Computed values

fluorine-terminated m-HfO2(-111) with a F surface density of 18.3 nm⁻², reaction Hf* + 4 F* + 2 pyridine(g) → Hf vacancy + HfF4(py)2(g) (py = pyridine) at a top Hf atom (originally bonded to 6 F; already out on the surface, 6.3 Å from its lattice site), after surface restructuring, in a cell of 1.31 nm² by ωB97M-V//r2SCAN+rVV10 (remark: not checked against measurements; the surface has many rebuilt forms, and lower ones may exist; the surface is metastable, as it has a lower form) -> energy of the overall reaction per atom removed 0.30 eV
AlN, Mg_Al-v_N pair, charge +1, spin 1/2, about Cs symmetry, nucleus: Al with 4 N at 1.86 to 1.92 Å, 2.97 Å from the atom with the most spin, mean of 2 alike by PBEsol on HSE06 geometries -> ²⁷Al C_Q -3.39 MHz, spin density integrated over the atom's Voronoi cell 0.004 electrons
interstitial Ir in organosilicate glass (SiCOH), CH3/Si = 1/3, q = +2, ensemble mean over amorphous models, lowest-energy site in each by DFT (r2SCAN) (remark: this method missed its lab check; the glass is a bond-switching model) -> NN distance around Ir 1.91 Å
am-SiO2 with 4.1 F per nm² of surface, etch step (*O)2SiF2 + CF3(g) → (*O)SiF2• + *OCF3 (CF3• breaking the Si-O back bond, from the O side; once the site has reacted with 1 HF), initial bond lengths at one Si site: Si–F 1.56 and 1.57 Å, Si–O 1.60 and 1.60 Å, cell area 1.45 nm² by r2SCAN+rVV10 (remark: this method missed its lab check on barriers; one patch of a glass that a learned potential made; one site of one small amorphous model; semilocal DFT tends to lower or remove radicals' barriers; the surface is metastable, as it has a lower form) -> activation energy from the adsorbed state 3.55 eV, activation energy of the reverse reaction 2.23 eV, overall activation energy, taken as the largest climb from any state to a later one 3.55 eV
clean rutile SnO2(110) slab, ordered monolayer of the carboxylic acid C12H24O2 (R-COOH → RCOO* + H*, R = undecyl, H* on a surface anion), molecules packed at 4.66 per nm², 2 to a cell by BEEF-vdW on rev-vdW-DF2 geometries (remark: this kind of calculation missed its lab check; sensitive to the slab's thickness; such changes were mostly too negative; not every molecule is bonded to the surface; protons moved, so the layer isn't quite the equation's product) -> Φ_coated − Φ_uncoated (step in E_vac at zero band bending) -2.00 eV
InGaZnO4 quenched into the amorphous state at 3 K ps⁻¹, O atom (bonded to 2 In, 1 Ga and 1 Zn; to 1 In, 1 Ga and 1 Zn without the defect; 2.43 Å from the defect) at an O vacancy holding one H (charge -1; as H on metal; the missing O was bonded to 3 Ga; nearest metals Ga at 1.7 Å, Ga at 2.0 Å, Ga at 2.2 Å, Ga at 3.0 Å and Zn at 3.3 Å) by DFT (r2SCAN) (remark: such values missed their lab check; a learned potential made the glass; metals trap two of the electrons, and in HSE06 such forms are almost never as stable as charge +1) -> ¹⁷O quadrupolar coupling constant C_Q 2.65 MHz, electric-field-gradient (EFG) asymmetry η 0.27
a-In-Zn-O (cation ratio In:Zn = 1:1), In atom (bonded to 6 O; 2.84 Å from the defect) at interstitial H (charge -1; as a hydroxyl; nearest metals In at 2.5 Å, In at 2.7 Å, In at 2.8 Å, In at 2.8 Å and In at 3.1 Å) by LAK on r2SCAN geometries (remark: such values missed their lab check, which had only other elements; a learned potential made the glass; it may ionize in a larger cell; metals trap two of the electrons, and in HSE06 such forms are almost never as stable as charge +1) -> quadrupole coupling constant C_Q of ¹¹⁵In 180 MHz
reaction SiH3N(CH3)2* → N(CH3)2* + SiH3* on Ni-terminated δ-Ni2Si(100) (axes b < a < c) precovered with 5.7 CO per nm², A = 1.05 nm² by harmonic transition-state theory on RPBE//rev-vdW-DF2 (remark: the layer rearranges into a higher form than its reference, and a lower one may exist; only an estimate, as no saddle converged; may be too fast, as any rise to the separated fragments isn't counted) -> log10 γ (reaction probability per gas-phase collision with the surface, no blocking by the layer, 300 °C) -16.7
Zn-site-doped InGaZnO4 (R3m, Ta/(Ta + Zn) = 6.25 at.%, N_Ta = 7.7×10²⁰ cm⁻³), crystal with separate Ga and Zn layers, neutral dopants in a periodic supercell, undoped r2SCAN lattice parameters, C_s site symmetry, without SOC by TASK on r2SCAN geometries (remark: the same calculation in HSE06 missed its lab check) -> Fermi energy E_F above the valence-band maximum (VBM) 4.213 eV, increase in the optical absorption threshold energy 1.567 eV, electron optical mass 0.662 mₑ, unscreened free-carrier plasma energy 2.19 eV
CoSi [P2_13], He_i center, alternative low-energy configuration, He coordinated to 1 Co and 3 Si, 1.51 Å from the closest Co site of the defect-free lattice by DFT (r2SCAN) -> He LVM energy (lowest of 3 modes, fixed host) 46 meV, He vibrational energy ħω (middle of three modes, frozen host lattice) 89 meV, highest vibrational mode energy ħω of He (host atoms fixed) 89 meV
rock salt AlN with Mg on 25% of the cation sites and Zr on 25% of the cation sites, stress-free, one quasi-random Al24Mg12Zr12N48 cell by HSE06 on r2SCAN+rVV10 geometries (remark: not checked against measurements) -> VBM position with the wurtzite VBM as zero, anion-aligned 0.48 eV, conduction-band offset relative to the wurtzite phase, aligned at the anions -0.81 eV
ZrHCp2Cl adsorbed on Al-terminated D023-ZrAl3(110) by rev-vdW-DF2 (remark: some starts fell apart, so it may be short-lived) -> Bader charge on the adsorbate (net) -0.59 e, work function change upon adsorption at one adsorbate per 2.45 nm² -0.54 eV, highest harmonic wavenumber of the adsorbate 3156 cm-1
Ba-doped Sr4Ti3O10 (Ruddlesden-Popper phase, 1 Sr replaced per 2 formula units), stress-free, space group Amm2, the ideal Ruddlesden-Popper cell's axes a ≤ b by DFT (PBEsol) (remark: not checked against measurements; includes local shifts around the defects) -> site-averaged Ti polar displacement δ_a 0.000 Å, average b-axis polar displacement of titanium atoms 0.000 Å, average polar displacement of Ti along c 0.002 Å, ionic polarisation using formal charges 0.5 μC/cm²
Pt interstitial inside the layer of free-standing monolayer 2H-MoTe2 by dielectric-dependent range-separated hybrid r2SCAN -> q at E_F = E_VBM + E_g/2 0.00 e, highest accessible stable charge state q 1 e, lower end of the range of stable charges -1 e
extra O atom at an interstitial site near the amorphous ZrO2/amorphous Al2O3 interface, 4.4 Å from interface 2 on the a-ZrO2 side, q = +2: 2 O + 1 Zr neighbours, q = -2: 3 Zr neighbours by hybrid DFT (HSE06) (remark: one site in one model; a metastable level; this method missed its lab check; includes rebonding) -> configuration coordinate displacement ΔQ for the 0/-1 transition 5.0 amu^½ Å
4H-SiC, S dopant on a C site complexed with a vanadium dopant on a Si site, 4H polytype, charge +1, spin 1, on the quasi-cubic site of C and the quasi-cubic site of Si, about C3v symmetry, nucleus: Si with 4 C at 1.84 to 1.90 Å, 3.16 Å from the atom with the most spin, mean of 6 alike by hybrid DFT (HSE06) (remark: the isotropic part lacks core polarization) -> weakest principal silicon-29 hyperfine coupling -5.02 MHz, median-magnitude eigenvalue of A(²⁹Si) -5.52 MHz, largest-magnitude principal value of the ²⁹Si hyperfine tensor -6.93 MHz
a-In-Zn-O (cation ratio In:Zn = 1:2), Zn atom (bonded to 4 O; 3.42 Å from the defect) at an O vacancy (charge 0; the missing O was bonded to 4 Zn; nearest metals Zn at 1.4 Å, Zn at 1.6 Å, Zn at 1.7 Å, Zn at 2.3 Å and Zn at 3.1 Å) by DFT (r2SCAN) (remark: not checked against measurements; a learned potential made the glass; with the core hole its sign may differ) -> ΔE_B(Zn 1s, initial state) with respect to the pristine-film Zn average -0.19 eV, ΔE_B(Zn 1s, initial state) with respect to the same site in the defect-free cell 0.09 eV
fluorinated monoclinic HfO2(-111), with 18.3 F per nm², one impact of a neutral 25 eV Ne atom, incident along the normal, on a line that passes 1.14 Å from F 1.0 Å above the top and 1.30 Å from Hf 0.5 Å below the top, slab at 0 K by r2SCAN molecular dynamics (remark: one trajectory, not a mean) -> kinetic energy of all atoms neither sputtered nor reflected at the end of the run (242 fs) 9.71 eV, ΔPE at the last time step (242 fs) 11.26 eV, energy lost to the surrounding solid (modeled as damping) by the end of the simulation at 242 fs 4.35 eV
transition state for the gas-phase abstraction reaction Nb(CH3)3Cl2 + CH3 → Nb(CH3)3Cl + CH3Cl, doublet pathway by ωB97X-D3(BJ) -> length of the Nb-Cl bond being cleaved 2.35 Å, Nb-Cl Mayer bond order (breaking bond) 0.96, distance between the C and Cl atoms of the bond being made 2.21 Å, MBO of the forming C–Cl bond 0.41
amorphous indium gallium zinc oxide with an atomic ratio of In:Ga:Zn = 2:1:3, O atom (bonded to 1 In, 1 Ga and 1 Zn; to 2 In, 1 Ga and 1 Zn without the defect; 2.39 Å from the defect) at an O vacancy (charge +2; the missing O was bonded to 2 In and 1 Zn; nearest metals Zn at 2.3 Å, In at 2.3 Å, In at 2.8 Å, In at 3.1 Å and In at 3.2 Å) by LAK on r2SCAN geometries (remark: such values missed their lab check; a learned potential made the glass) -> ¹⁷O quadrupolar coupling constant C_Q 4.40 MHz
interstitial O near the Al2O3/Ga-terminated GaAs(001) interface, 6.2 Å into the amorphous Al2O3 from interface 1, the upper cation-terminated (001) face of GaAs against Al2O3, bonded to 1 Al + 1 O at charge 0, bonded to 3 Al at charge -2 by HISS (remark: one site in one model; one charge is only metastable; the defect moves or rebonds away from this site; not converged with the cell's size; its depth differs with its charge; the same calculation in HSE06 missed its lab check) -> defect transition level (0/-2) above E_V of GaAs -0.20 eV
interstitial O at the coincidence interface of C54 TiSi2(001) with bcc Ta(110), solute coverage of one atom per 1.18 nm², 6 surface cells matched to 15, twisted by 10.7°, Ta under 1.6% and 0.2% strain, shortest axis taken as a and longest as c by DFT (PBEsol) (remark: the same calculation in r2SCAN missed its lab check; an idealized interface, with no sites tried inside the Ta; the conductor would break within itself first) -> Rice-Wang change in work of separation per solute atom, solute on the Ta fracture surface (negative if embrittling) -1.21 eV
N2H4 on fluorinated anatase TiO2(101), 5.2 terminal + 5.2 bridging F per nm², not dissociated, surface concentration 0.86E14 cm-2 by rev-vdW-DF2//r2SCAN+rVV10 (remark: not checked against measurements) -> adsorption energy E_ads (negative = exothermic) -0.90 eV
a single Ta adatom at an A step (with a square microfacet) of Re(0001) by transition-state theory on RPBE with r2SCAN+rVV10's prefactor (remark: the same calculation in r2SCAN+rVV10 missed its lab check on barriers) -> adatom jump rate per path on the terrace at 25 °C 7.5e+06 s⁻¹, adatom jump rate per path on the terrace at 100 °C 9.2e+07 s⁻¹, adatom jump rate per path on the terrace at 250 °C 1.6e+09 s⁻¹, adatom jump rate per path on the terrace at 400 °C 7.9e+09 s⁻¹